First-principles data

Calculations on the (100) facet of orthorhombic ZrTiN in Cmmm, No. 65 (thickness t = 10.4 Å) with DFT (PBEsol) yield an E_surf of 2.18 J/m^2.